First-principles data

Task: estimate the DFT-r2SCAN result for tetragonal CoNi4Rh4 in I4/mmm.
Answer: shortest Co–Rh distance 2.51 Å and shortest Ni–Ni distance 2.52 Å

Q: What does DFT-r2SCAN give for Tb2Ni12P7 in P-6?
A: The elastic modulus c11 is 307 GPa, the elastic modulus c12 is 143 GPa, the elastic modulus c13 is 125 GPa, the elastic modulus c33 is 279 GPa and the elastic modulus c44 is 74.8 GPa.

Task: estimate the DFT-r2SCAN result for tetragonal Sc4GeSe3 in I4/mmm.
Answer: bulk modulus K 85 GPa

Q: What does DFT-r2SCAN give for hexagonal aluminum iodate in P63?
A: The pressure coefficient of the band gap dE_g/dP is -37.1 meV/GPa, the calculated derivative of the band gap with respect to ln V is 1.37 eV, the calculated direct band gap deformation potential ∂Eg,dir/∂ln V is 1.35 eV and the bulk modulus is 36.9 GPa.

Task: estimate the DFT-r2SCAN result for V3Pd2 in I4/mmm.
Answer: E_f -0.2 eV/atom

Q: What does DFT-r2SCAN give for orthorhombic RhIn3 in Cmcm?
A: The cell volume per atom is 21 Å3/atom.

Q: What does DFT-r2SCAN give for Sr8PtAu2 in C2/m?
A: The ρ × λ (worst axis) is 49.6 ×10⁻¹⁶ Ω m².

Task: estimate the DFT-r2SCAN result for monoclinic Gd3SbO3 in C2/m.
Answer: bulk modulus K 101 GPa

Task: estimate the DFT-r2SCAN result for rhombohedral CaY3Au4 in R-3m.
Answer: bare plasma frequency ωpl 4.94 eV, root mean square (RMS) electron velocity on the Fermi surface 6.26 ×10⁵ m/s, product of electrical resistivity ρ and carrier mean free path λ 13.3 ×10⁻¹⁶ Ω m², smallest principal plasma frequency 4.64 eV, ωp,max 5.09 eV and ρλ product along the best axis 12.6 ×10⁻¹⁶ Ω m²

Task: estimate the r2SCAN+rVV10 result for tetragonal SrCa2SnN in P4/mmm.
Answer: ⟨q_Bader⟩(Sr) 1.32 e, ⟨q_Bader⟩(Ca) 1.37 e, ⟨q_Bader⟩(Sn) -2.06 e and ⟨q_Bader⟩(N) -2.00 e

Q: What does DFT-r2SCAN give for monoclinic La2Mg3Pd2Al in Cm?
A: The unscreened free-carrier plasma energy ħω_p is 2.87 eV, the smallest eigenvalue of the unscreened plasma frequency tensor is 2.23 eV, the lowest plasmon energy is 11.39 eV, the plasmonic quality factor −ε1/ε2 at 633 nm is 0.24, the absorptance averaged over the solar spectrum in the opaque limit is 39 % and the visible light transmission (VLT) through a 10 nm film is 23 %.

Task: estimate the r2SCAN+rVV10 result for tetragonal Cs4FeSe4 in P42/nmc.
Answer: mean Cs Bader volume 41.1 Å³, mean Fe Bader volume 12.2 Å³ and mean Se Bader volume 43.7 Å³

Q: What does DFT-r2SCAN give for monoclinic Ca2RhZn in P21/m?
A: The imaginary dielectric function ε2 (interband only) at 0.5 eV is 32, the imaginary dielectric function ε2 (interband only) at 0.75 eV is 34, the imaginary dielectric function ε2 (interband only) at 1 eV is 33, the imaginary dielectric function ε2 (interband only) at 1.25 eV is 22, the imaginary dielectric function ε2 (interband only) at 1.5 eV is 19 and the imaginary dielectric function ε2 (interband only) at 2 eV is 13.

Task: estimate the r2SCAN+rVV10 result for Y6As2PTe3 in C2/m.
Answer: occupied P 3p band centre relative to EF -3.45 eV, per-atom electron population of the occupied Te(5s) states 1.6, occupied Te 5s band centre relative to EF -12.40 eV, per-atom electron population of the occupied Te(5p) states 4.6 and occupied Te 5p band centre relative to EF -4.02 eV

Q: What does r2SCAN with spin–orbit coupling give for monoclinic Na3Ca2TaO6 in C2/m?
A: The r2SCAN Eg w/ SOC is 4.82 eV.

Task: estimate the r2SCAN+rVV10 result for monoclinic C2H10AlN in P21/c.
Answer: electron band mass 1.50 m0

Q: What does r2SCAN+rVV10 give for K2PtCl6-type rubidium hexachlorotitanate?
A: The elastic modulus c11 is 27.8 GPa, the elastic modulus c12 is 14.4 GPa and the elastic modulus c44 is 13.3 GPa.

Task: estimate the DFT-r2SCAN result for orthorhombic Sc3CuN in Imma.
Answer: unscreened free-carrier plasma energy ħω_p 2.51 eV, smallest eigenvalue of the unscreened plasma frequency tensor 2.27 eV, lowest plasmon energy 12.78 eV, absorptance averaged over the solar spectrum in the opaque limit 56 %, visible light transmission (VLT) through a 10 nm film 34 % and width of the hyperbolic region 0.00 eV

Task: estimate the DFT-r2SCAN result for monoclinic La2GaSn in P21/m.
Answer: ρ × λ (worst axis) 73.2 ×10⁻¹⁶ Ω m² and current spin polarization 71 %

Task: estimate the DFT-r2SCAN result for Sr2Pt4GaGe3 in P-4m2.
Answer: strontium electric field gradient (Vzz) 1.35 ×10²¹ V/m², asymmetry parameter of the electric field gradient at Sr 0.22, magnitude of the Sr quadrupole coupling constant 9.94 MHz, highest Sr NQR frequency 1.65 MHz, gallium electric field gradient (Vzz) -2.58 ×10²¹ V/m² and asymmetry parameter of the electric field gradient at Ga 0.00

Q: What does r2SCAN+U give for monoclinic CsRbPuO3 in C2/c?
A: The energy separation between the spin-up and spin-down valence band maxima is 1.00 eV and the E_CBM(opposite spin) − E_CBM is 0.37 eV.

Task: estimate the DFT-r2SCAN result for ZrTaFe2 in P4/mmm.
Answer: bare plasma frequency ωpl 3.62 eV, root mean square (RMS) electron velocity on the Fermi surface 3.35 ×10⁵ m/s, product of electrical resistivity ρ and carrier mean free path λ 13.6 ×10⁻¹⁶ Ω m², smallest principal plasma frequency 3.43 eV, ωp,max 3.71 eV and ρλ product along the best axis 13.2 ×10⁻¹⁶ Ω m²

Q: What does r2SCAN+U give for orthorhombic ZnCrRhO4 in Imma?
A: The elastic modulus c44 is 73.9 GPa, the elastic modulus c55 is 71.2 GPa and the elastic modulus c66 is 56.7 GPa.

Task: estimate the DFT-r2SCAN result for tetragonal YSc2Ga in P4/mmm.
Answer: E_f -0.3 eV/atom